r2SCAN+U+rVV10 run on erythrite (Co3(AsO4)2·8H2O) finished: Co 3d orbital occupancy per atom = 7.2, DOS-weighted average of E − E_VBM over occupied Co 3d states = -2.29 eV, H 1s orbital occupancy per atom = 0.4, DOS-weighted average of E − E_VBM over occupied H 1s states = -7.93 eV, As 4s orbital occupancy per atom = 0.5, DOS-weighted average of E − E_VBM over occupied As 4s states = -9.29 eV
hybrid DFT (HSE06) run on Li4RaBi2 (R-3m) finished: calculated minimum direct energy gap = 0.95 eV, calculated Eg (with SOC) = 0.24 eV, calculated minimum vertical band gap in the presence of SOC = 0.34 eV
DFT (r2SCAN) run on ScMg3In (R3m) finished: calculated E_gap = 0.00 eV
DFT (r2SCAN) run on Ti4ZnPN2 (P-6m2) finished: volume per atom = 12.6 Å³ per atom
r2SCAN + SOC run on PS5Cl (P1) finished: valence-band spin splitting = 0.00 meV, conduction band spin-splitting energy = 7 meV
DFT (r2SCAN) run on BiTa3O9 (P21/m) finished: elastic tensor component C44 = 58.1 GPa, elastic tensor component C55 = 106 GPa, elastic tensor component C66 = 75.5 GPa, elastic tensor component C15 = 5.1 GPa, elastic tensor component C25 = 21.4 GPa, elastic tensor component C35 = 9.9 GPa
DFT (r2SCAN) run on Cs2Pt(CO3)2 (C2/m) finished: E_hull = 22 meV per atom, cohesive energy = 5.08 eV/atom, theoretical density = 4.93 g cm⁻³, formation energy E_f calculated with spin–orbit coupling (SOC) = -1.504 eV/atom
r2SCAN+rVV10 run on RbCaZnCl5 (C2/c) finished: volume per atom = 29.1 Å³ per atom